LAK on r²SCAN geometries run on InGaZnO4 (space group R3m) doped with 3.1×10²¹ cm⁻³ W on 25% of the In sites, non-SOC calculation, crystal with distinct Ga and Zn layers, ordered array of charge-neutral dopants, undoped lattice constants from r2SCAN (remark: not checked against measurements; one dopant per cell can't show mixed charge states; dopant states pin the Fermi level, so the carrier count is an estimate) finished: free electrons per dopant = 0.13
r²SCAN+rVV10 with PBEsol's Born charges and ε∞ run on rutile TiO2, (111) film strained 50% of the way to the lattice of WO2, space group C2/c, the ideal rutile cell's axes a ≤ b, single domain at 0 K and fixed strain (remark: this method missed its lab check; undoped rutile TiO2 comes out much too soft) finished: relative permittivity normal to the film between −1 and +1 MV/cm = 155, induced OOP polarization at a bias field of 1 MV/cm = 13.59 μC cm⁻², energy-storage density W at 1 MV/cm normal to the film = 6.57 J/cm³
DFT-PBEsol run on a single Ir adatom at a B step (with a triangular microfacet), with Sn in every second site of its edge, of Ir(111) (remark: the adatom is metastable, as it's lower once it enters or rearranges the surface; the added element's arrangement is assumed) finished: E_step − E_terrace (adatom at the lower step edge) = -1.170 eV
RPBE ΔSCF on r²SCAN+rVV10 geometries run on bare RuAl(110), surface Ru atom (bonded to 6 Al and 4 Ru, and to N and Sn of the adsorbate; 0.2 Å above the adsorbate-free surface's top heavy atom; one of 2 alike) beside intact adsorbed Sn(NMe2)4, coverage 1.00 per nm² (remark: its lab check passed, but had no case like this; partly dissociated, with a bond stretched by over 18%; its calibration, in a metal, may not carry over; at best metastable, as a reacted form is lower) finished: Ru 3d5/2 core-level binding energy relative to EF (calibrated against one experimental peak) = 279.12 eV
r²SCAN+rVV10 with PBEsol's Born charges and ε∞ run on Sn-substituted Ruddlesden-Popper Sr3Ti2O7 (2 Sn on Ti sites per 2 f.u.), lowest arrangement found, stress-free, space group P21/m, the ideal Ruddlesden-Popper cell's axes a ≤ b, single domain at 0 K and fixed strain (remark: this method missed its lab check) finished: min. principal dielectric constant (static) = 17.7, intermediate principal static dielectric constant = 23.8, largest eigenvalue of the static dielectric tensor = 31.4
r²SCAN+rVV10 run on tetragonal (P42/nmc) phase of Hf0.5Zr0.5O2 doped with La on 6.25% of cation sites, with 1.56% of the O sites vacant for charge compensation, coherent with the (111) plane of the polar phase at -2% biaxial strain, in its own most stable orientation, one SQS supercell (Hf15Zr15La2O63) (remark: the tetragonal cell is distorted, and is tetragonal only on average) finished: density = 8.109 g/cm3, effective polar phonon frequency = 269 cm-1
r²SCAN+rVV10+SOC run on N_S defect in freestanding single-layer 2H-MoS2 at +2% biaxial strain (remark: such values missed their lab check) finished: (1+/0) charge transition level above the VBM = -0.14 eV, (1+/0) charge transition level below the CBM = 1.43 eV, (+1/0) charge transition level relative to the vacuum level = -6.15 eV, (0/1-) charge transition level above the VBM = 0.78 eV, (0/1-) charge transition level below the CBM = 0.51 eV, (0/-1) charge transition level relative to the vacuum level = -5.23 eV
DFT-PBEsol run on P21/c ZrO2 with 6.25% of the cations replaced by Ce, coherent with the (001) plane of the polar phase at -2% biaxial strain, in its own most stable orientation, one SQS supercell (Zr30Ce2O64) (remark: not checked against measurements) finished: ⟨ε^S⟩, static relative permittivity = 20.5, static permittivity normal to the film at fixed strain, with its long axis along the film's normal and its twofold axis in the film's plane = 17.4, mean optical dielectric constant = 5.47, lowest principal static dielectric constant at constant strain = 17.2, middle principal static relative permittivity at fixed strain = 21.4, maximum principal value of the clamped static dielectric tensor (constant strain) = 22.7